C9H10ClNO3S (#2) | HSE06 | calculated minimum direct band gap: 4.73 eV | calculated SOC-corrected band gap: 4.72 eV
ZnAgCa2F8 (#2) | r2SCAN | elastic constant C11: 93.1 GPa | elastic constant C12: 46.8 GPa | elastic constant C13: 62.5 GPa | elastic constant C22: 144 GPa | elastic constant C23: 41.6 GPa | elastic constant C33: 98.5 GPa